Simulation summary

According to transition-state theory with Eckart tunneling on ωB97M-V//ωB97X-D3(BJ), the gas-phase abstraction Pt(CH3)2(cod) + O → Pt(CH2)(CH3)(cod) + OH (cod: 1,5-cyclooctadiene) (remark: not checked against measurements) has a log10 of the rate constant in cm³ molecule⁻¹ s⁻¹ (100 °C, high-pressure limit) of -12.4, a log10 of the rate constant in cm³ molecule⁻¹ s⁻¹ (200 °C, high-pressure limit) of -12.3, a log10 of the rate constant in cm³ molecule⁻¹ s⁻¹ (300 °C, high-pressure limit) of -12.3 and a log10 of the rate constant in cm³ molecule⁻¹ s⁻¹ (400 °C, high-pressure limit) of -12.2.
According to detailed balance with unit sticking on r2SCAN+rVV10//rev-vdW-DF2, AlCl adsorbed on the Al/Cu-terminated (101) surface of θ-CuAl2 (remark: the same calculation in rev-vdW-DF2 missed its lab check on binding energies) has a log10 of the desorption rate constant in s⁻¹ (200 °C) of -9.2, a log10 of the desorption rate constant in s⁻¹ (300 °C) of -4.9 and a log10 of the desorption rate constant in s⁻¹ (400 °C) of -1.9.
At the r2SCAN+rVV10//rev-vdW-DF2 level, adsorbed CoCl2 on CoSi(100) (mixed Co/Si termination, I precoverage 5.1 nm⁻²) (A = 1.17 nm²) (remark: the same calculation in rev-vdW-DF2 missed its lab check on clean surfaces; the energy of spin polarization is rev-vdW-DF2's; the layer rearranges into a higher form than its reference, and a lower one may exist; the search may have missed a lower arrangement of the layer; the slab's lower magnetic state isn't used) shows an adsorption energy (negative if bound) of -1.36 eV and a change in adsorption energy from the clean surface (positive if weaker) of 2.08 eV.
According to r2SCAN ΔSCF, the H_i–Mg_Al complex in rhombohedral lanthanum aluminate in R-3c, No. 167 (charge -2, atom: Al with 6 O at 1.83 to 1.93 Å, 2.8 Å from the defect) (remark: such values missed their lab check, which had only other elements) has a core-level Al 2p binding-energy shift (relative to the perfect crystal) of -0.37 eV, an initial-state part of the Al 2p shift (relative to the perfect crystal) of -0.35 eV and a final-state (screening) part of the Al 2p shift (relative to the perfect crystal) of -0.02 eV.
At the PBEsol ΔSCF on r2SCAN+rVV10 geometries level, a C atom (in C5H5Ni; bonded to H, 2 C and Ni; one of 5 alike) of the adsorbed product of the step O-H* + NiCp2 → O-Ni(C5H5)* + CpH on low-cristobalite SiO2 (101) facet terminated by single silanols at 4.9/nm² (adsorbed at an areal density of 0.61/nm²) (remark: not checked against measurements; the product may have lower forms) shows a core-level C 1s binding-energy shift (relative to C bonded to 4 H in gaseous CH4) of -0.10 eV.
According to rev-vdW-DF2, SiH3CH3 on CO-covered, Si-terminated Mo3Si(110) (CO coverage 3.0 nm⁻²) (A = 1.35 nm²) has a net Bader charge on the adsorbate of -0.26 e, a work function change on adsorption of -0.25 eV and a highest harmonic wavenumber of the adsorbate of 3026 cm-1.
At the PBEsol level, Sc-substituted wurtzite ZnO (cation-site fraction 8.33%) with compensating cation vacancies (cation-site fraction 4.17%) (zero stress, one Zn42Sc4O48 special quasirandom structure (SQS), single-domain) (remark: not checked against measurements; functionals disagree widely) shows a piezoelectric constant e33 of 3.15 C/m².
At the PBE0-D3(BJ)//ωB97X-D3(BJ) level, the homogeneous gas-phase silylation step RuF5 + Si2Cl6 → Ru(SiCl3)F4 + SiCl3F (remark: not checked against measurements; a species has a lower, rearranged form) shows a reaction enthalpy at 298 K of -274.3 kJ/mol.
At the r2SCAN ΔSCF on r2SCAN+rVV10 geometries level, a surface Ga atom (bonded to 3 O, and to N of the adsorbate; 0.1 Å below the adsorbate-free surface's top heavy atom; one of 2 alike) beside intact adsorbed SiMe2(NMe2)2 on clean β-Ga2O3(010) surface (adsorbed at an areal density of 0.73/nm²) (remark: its lab check passed, but had no case like this; the surface is metastable, as it has a lower form; its calibration, in a metal, may not carry over; at best metastable, as a reacted form is lower) shows a core-level Ga 2p3/2 binding energy (from the vacuum level of the adsorbate-free surface, calibrated to one measured line) of 1123.12 eV.
According to rev-vdW-DF2, the band of the umbrella of CH3 bonded to N (3 modes per cell) at the reacting site after the step SiMe2(NMe2)2 → SiMe2(NMe2)* + NMe2* on Al2O3(0001) (α phase, bare surface) (simulation cell of 1.4 nm²) (remark: such values missed their lab check in r2SCAN+rVV10; other bonds also changed, which the equation doesn't show; the product may have lower forms) has a harmonic wavenumber (intensity-weighted mean) of 1389 cm-1.
At the ωB97M-V/SMD//B3LYP-D4 level, Si-Si bond cleavage in Si(SiH3)F2-SiH3 (a cluster model of silicon) by F⁻ in aqueous solution (explicit solvation by 4 further H2O, 1 mol dm⁻³ etchant, by an associative mechanism) (remark: this method missed its lab check; the change with temperature is unreliable) shows a Gibbs energy barrier at 80 °C (largest rise from the reactants or any minimum reached first) of 62.1 kJ/mol and a log10 of the Eyring rate per bond in s⁻¹ (80 °C, 1 mol/L of etchant) of 3.7.
At the r²SCAN level, vacant O site near the boundary between non-crystalline La2O3 and non-crystalline HfO2 (3-coordinated site (all Hf) in a-HfO2, 5.4 Å away from interface 1, EF at the top of the a-La2O3 valence band, μ set by molecular O2) (remark: one site in one model; not checked against measurements) shows a formation energy (charge 0) of 6.24 eV and a formation energy (charge -2) of 13.12 eV.
At the rev-vdW-DF2//r2SCAN+rVV10 level, the reaction GaCl3(g) → GaCl2* + Cl* (dissociative adsorption; GaCl2 goes to the P atom and Cl to the In atom) at two bonded surface atoms (bare In and bare P) on (2×2) reconstruction of clean InP(111)A (surface supercell of 1.80 nm²) (remark: r2SCAN+rVV10 missed its lab check on barriers; other bonds change too) shows a reverse barrier of 0.69 eV.
According to PBEsol on r2SCAN geometries, an extra Y atom in amorphous Ta3N5 (charge +3, Fermi level at mid-gap, mean over cells' lowest sites) (remark: not checked against measurements; a learned potential made the glass) has a solution energy (against bulk Y) of -6.14 eV and a solution energy (against a free Y atom) of -10.75 eV.
According to ωB97M-V/SMD//B3LYP-D4, the first intermediate in the wet etching of silicon nitride by HF2⁻(aq), modeled as Si-N bond breaking in the Si(NH2)3-NH2 cluster (2 further explicit waters, etchant at 1 mol/L, associative path; at this point: adduct) has a Si-N Wiberg bond order (bond to the leaving group) of 0.70, an intrinsic atomic orbital charge on the central Si of 1.76 e, an intrinsic atomic orbital charge on the leaving N of -1.02 e and a Si-F Wiberg bond order (new bond) of 0.47.
According to rev-vdW-DF2, the dissociation of adsorbed SiH2I2 into adsorbed SiH2I and I on the Br-covered, Si-terminated NbSi2(10-12) surface (6.5 Br nm⁻²) (A = 1.53 nm²) (remark: this method missed its lab check on clean surfaces' barriers; the surface itself rearranges; the layer rearranges into a higher form than its reference, and a lower one may exist; the barrier may be too low, as DFT didn't follow the whole path) has an activation barrier from the adsorbed reactant of 1.56 eV, a reverse activation barrier from the separately adsorbed products of 1.20 eV and an energy of the transition state relative to the gas-phase reactant of 1.10 eV.